Simulation summary

Within hybrid DFT (HSE06), the (11$\bar{1}$) surface of NaFeZr$_{2}$F$_{11}$ [C2/m] (F-terminated, with F and Zr beneath, from the bulk band edges) is found to have an ionization potential of 6.4 eV.

Within hybrid DFT (HSE06), the (010) surface of AgNiF5 [C2/c] (ending in half a plane of F over 3 F, from the bulk band edges) is found to have an ionization potential of 9.7 eV.

Within r²SCAN+U, the (01$\bar{1}$2) surface of Rb$_{2}$Nb$_{6}$VCl$_{18}$ [R$\bar{3}$] (Rb-terminated, with Cl beneath, from the bulk band edges) is found to have an ionization potential of 4.4 eV.

The (111) surface of tungsten trioxide [P4/nmm] (terminated by half a layer of O, with W beneath, from the bulk band edges) was studied in DFT (r2SCAN), where its ionization potential equals 8.3 eV.

The (013) surface of ZnIn$_{3}$AsTe$_{4}$ [P1] (InTe$_{2}$-terminated, with ZnIn$_{2}$AsTe beneath, from the bulk band edges) was studied in hybrid DFT (HSE06), where its ionization potential equals 5.6 eV.

The (110) surface of lanthanum disilicate [C2/m] (terminated by 2 O, with La beneath, from the bulk band edges) was studied in DFT (r2SCAN), where its ionization potential equals 6.0 eV.

The (010) surface of Cu$_{2}$HgSiTe$_{3}$S [Cm] (CuTe-terminated, with HgSiTeS beneath, from the bulk band edges) was studied in r²SCAN+rVV10, where its ionization potential equals 5.1 eV.

Within hybrid DFT (HSE06), the (110) surface of Mg2HgZnS4 [I-42m] (ending in S over 2 Mg, from the bulk band edges) is found to have an ionization potential of 6.6 eV.

Within hybrid DFT (HSE06), the (111) surface of LaAuOSe [Cmme] (terminated by half a layer of Au, with Se beneath, from the bulk band edges) is found to have an ionization potential of 5.4 eV.

The (210) surface of cubic SrZrO3 [Pm-3m] (ending in ZrO2 over SrO, from the bulk band edges) was studied in hybrid DFT (HSE06), where its ionization potential equals 6.1 eV.

The (010) surface of Mg$_{3}$Nb$_{2}$O$_{8}$ [Cmce] (O-terminated, with MgNb beneath, from the bulk band edges) was studied in hybrid DFT (HSE06), where its ionization potential equals 9.6 eV.

The (111) surface of BiScO3 [C2/c] (ending in half a plane of O over Bi, from the bulk band edges) was studied in hybrid DFT (HSE06), where its ionization potential equals 6.0 eV.

Within DFT (r2SCAN), the (10-12) surface of BiRuSbO6 [P-31c] (ending in 2 O over 2 O and RuSb, from the bulk band edges) is found to have an ionization potential of 5.3 eV.

Within hybrid DFT (HSE06), the (11$\bar{2}$0) surface of AuGaO$_{2}$ [R$\bar{3}$m] (AuGaO$_{2}$-terminated, with AuGaO$_{2}$ beneath, from the bulk band edges) is found to have an ionization potential of 5.1 eV.

Within DFT (r2SCAN), the (100) surface of BaSr2GaO4F [I4/mcm] (ending in Sr over 2 O, from the bulk band edges) is found to have an ionization potential of 4.5 eV.

The (011) surface of cesium perrhenate [Pnma] (terminated by half a layer of O, with Re, half a layer of O and O beneath, from the bulk band edges) was studied in DFT (r2SCAN), where its ionization potential equals 8.9 eV.

The (001) surface of CuMg2GaS4 [I-42m] (ending in half a plane of CuGa over 2 S, from the bulk band edges) was studied in hybrid DFT (HSE06), where its ionization potential equals 6.3 eV.

The (111) surface of strontium orthosilicate [Fddd] (Sr-terminated, with O beneath, from the bulk band edges) was studied in DFT (r2SCAN), where its ionization potential equals 3.4 eV.

The (001) surface of Sr$_{2}$Cu$_{3}$O$_{5}$ [Immm] (SrO-terminated, with CuO beneath, from the bulk band edges) was studied in hybrid DFT (HSE06), where its ionization potential equals 3.9 eV.

Within hybrid DFT (HSE06), the (10$\bar{1}$1) surface of ScCrN$_{2}$ [R$\bar{3}$m] (terminated by half a layer of Cr, with N beneath, from the bulk band edges) is found to have an ionization potential of 4.7 eV.

Within hybrid DFT (HSE06), the (01-1) surface of Cs2Ni(NO3)4 [P-1] (ending in O over O and 2 Cs, from the bulk band edges) is found to have an ionization potential of 7.0 eV.

Within hybrid DFT (HSE06), the (001) surface of cesium tetrachloroaluminate [Pnma] (Cl-terminated, with Cl and CsCl$_{2}$ beneath, from the bulk band edges) is found to have an ionization potential of 8.7 eV.

The (001) surface of potassium thioarsenate [Pnma] (terminated by half a layer of S, with 2 K, KS, 2 S, As, As, 2 S, KS, 2 K and 2 S beneath, from the bulk band edges) was studied in hybrid DFT (HSE06), where its ionization potential equals 5.2 eV.

Within DFT (r2SCAN), the (10$\bar{1}$0) surface of BaSn$_{3}$O$_{4}$ [P$\bar{6}$2c] (Sn-terminated, with BaO beneath, from the bulk band edges) is found to have an ionization potential of 4.6 eV.